First-principles data

* CaBiF5 (#14): r2SCAN electron mass 7° off the a-axis 0.69 mₑ, electron m* at 7° relative to the a–b plane normal 0.88 mₑ, effective mass of electrons along the crystallographic b axis 1.5 mₑ
* Cs2PbZn2Se4 (#12): HSE06 theoretical lowest direct bandgap 2.32 eV, theoretical Eg (with SOC) 1.85 eV, theoretical lowest direct bandgap including spin-orbit interaction 2.10 eV
* FeAsP (#31): r2SCAN Fe–P nearest-neighbor distance 2.23 Å, Fe–As nearest-neighbor distance 2.36 Å
* ScAu8 (I4/mmm): r2SCAN theoretical Eg (with SOC) 0.00 eV
* BaSrCa2Rh (#123): r2SCAN enthalpy of formation -0.16 eV/atom
* CrPd9In2 (#123): r2SCAN Cr–Pd nearest-neighbor distance 2.74 Å, minimum Pd–Pd interatomic distance 2.74 Å, Pd–In nearest-neighbor distance 2.80 Å
* K2Po5 (#12): HSE06 theoretical Eg (with SOC) 0.00 eV
* Fe2O(CO3)2 (P321): r²SCAN+U E above hull 72 meV per atom, crystal density 2.09 g/cm³